DFT results

[r²SCAN] La4Si4O13 (P-1): modulus of rigidity (G) = 43 GPa, Young's modulus = 111 GPa
[r²SCAN] BaLa5AlSnN2 (P4/mmm): modulus of rigidity (G) = 37 GPa, Young's modulus = 92 GPa
[r²SCAN] ZnAl2P2S (Pca21): modulus of rigidity (G) = 45 GPa, Young's modulus = 114 GPa
[r²SCAN] BaB2O4 (R-3c): modulus of rigidity (G) = 16 GPa, Young's modulus = 43 GPa [expt.: BaB2O4 (β, R3): shear modulus 11 GPa; BaB2O4 (phase not stated): Young's modulus 30 GPa]
[r²SCAN] CaNi3Zn8 (I41/amd): modulus of rigidity (G) = 42 GPa, Young's modulus = 110 GPa
[r²SCAN] Be49C17N10 (F-43m): modulus of rigidity (G) = 221 GPa, Young's modulus = 491 GPa
[r2SCAN+rVV10] BeAu2O4 (Fddd): modulus of rigidity (G) = 60 GPa, Young's modulus = 159 GPa
[r²SCAN] NiPd3 (P-3m1): modulus of rigidity (G) = 63 GPa, Young's modulus = 169 GPa
[r2SCAN+rVV10] In7AsP6 (R3): modulus of rigidity (G) = 33 GPa, Young's modulus = 86 GPa
[r²SCAN] Cs10Si4Te3 (P1): modulus of rigidity (G) = 4 GPa, Young's modulus = 10 GPa
[r²SCAN] SrCuN (Pnma): modulus of rigidity (G) = 37 GPa, Young's modulus = 95 GPa
[r²SCAN] FeAs3 (P21/c): modulus of rigidity (G) = 47 GPa, Young's modulus = 116 GPa
[r²SCAN] PtGa (P213): modulus of rigidity (G) = 62 GPa, Young's modulus = 169 GPa
[r²SCAN] ScRh2Ga (Fm-3m): modulus of rigidity (G) = 90 GPa, Young's modulus = 232 GPa
[r2SCAN+U] Mg2VO5 (Pnnm): modulus of rigidity (G) = 39 GPa, Young's modulus = 102 GPa
[r²SCAN] Pt5Zn2Ge (Pbam): modulus of rigidity (G) = 69 GPa